Calculated properties

Task: estimate the r2SCAN+rVV10 result for BiIn$_{2}$S$_{4}$ (210) [P4/nnc].
Answer: surface energy γ 0.47 J m-2

Q: What does r2SCAN, for the best-conducting or the mean polarisation give for Nb$_{5}$Te$_{4}$ [I4/m] (remark: above a zero of ε1 at 1.55 eV that is too damped to count)?
A: The first plasmon energy E$_{p}$ (best-conducting or mean polarisation) is 19.86 eV.

Task: estimate the r2SCAN meta-GGA result for Sc$_{3}$P$_{2}$S [P6$_{3}$/mmc] (element: S).
Answer: mean screening shift of the S 2p3/2 core level 0.31 eV

Task: estimate the linear response in r2SCAN result for LiB$_{2}$C$_{2}$ [P$\bar{3}$m1].
Answer: dimensionless e-ph coupling constant 1.16

Q: What does B3LYP give for Hg$_{3}$AlSn$_{2}$F$_{9}$ [C2/m]?
A: The mean atomic volume is 22.8 Å³/atom.

Q: What does r2SCAN meta-GGA give for HfMoSi [P4/nmm]?
A: The ρ$_{calc}$ is 10.03 g/cm³, the E$_{coh}$ is 6.17 eV/atom and the density of states at the Fermi level is 0.572 per eV per atom.

Q: What does r2SCAN meta-GGA give for Sr3Ca2Ge [P4132]?
A: The G is 6 GPa and the E-modulus is 16 GPa.

Q: What does r2SCAN meta-GGA give for Li$_{2}$ZnSeS [P3m1]?
A: The bulk modulus B$_{0}$ is 39 GPa.

Task: estimate the HSE06 hybrid DFT result for ZnSe$_{2}$O$_{5}$ [C2/c].
Answer: calculated VBM–CBM gap 4.53 eV

Task: estimate the r2SCAN, with independent particles result for W$_{2}$Re$_{4}$Ir [Cmcm].
Answer: k$_{film}$(365 nm) 3.15 and n (film, λ = 365 nm) 3.48

Task: estimate the r2SCAN meta-GGA result for LiRu7Rh4 [P-6m2].
Answer: mean atomic volume 13.5 Å³/atom

Task: estimate the anisotropic Eliashberg theory in r2SCAN result for V$_{2}$Cr$_{2}$SiB$_{6}$ [Cmmm].
Answer: anisotropic Eliashberg T$_{c}$ (r2SCAN) 0.0 K

Task: estimate the HSE06 hybrid DFT result for ordered GeAs$_{1.5}$P$_{0.5}$ [Pmm2].
Answer: calculated VBM–CBM gap 1.49 eV

Q: What does G0W0@r2SCAN give for MgIn$_{3}$Sb$_{3}$Te [R3m] (start: r²SCAN, carriers: electrons)?
A: The m$_{e}$* (G0W0, lightest direction) is 0.08 m0, the largest principal electron effective mass (G₀W₀) is 0.10 m0, the assured electron DOS mass m$_{de}$ from one-shot GW is 0.08 m0, the electron complexity factor (G0W0) is 0.9 and the assured Fermi surface complexity factor for electrons from G0W0 is 0.9.

Task: estimate the Boltzmann equation in the hybrid HSE06 result for ZnMnSnN$_{3}$ [C222] (temperature: 300) (remark: without scattering by spins, k-mesh untested).
Answer: HSE06 lattice thermal conductivity κ$_{lat}$ at 300 K, averaged over x, y and z 25.9 W/(m K), lattice thermal conductivity along the least conductive direction at 300 K (BTE, HSE06) 21.71 W/(m K) and κ$_{ph}$ anisotropy ratio (max/min, 300 K, HSE06-BTE) 1.33

Q: What does r2SCAN+rVV10 give for Sr2RuC18H18Br2Cl4 [P-1]?
A: The bulk modulus B$_{0}$ is 44 GPa.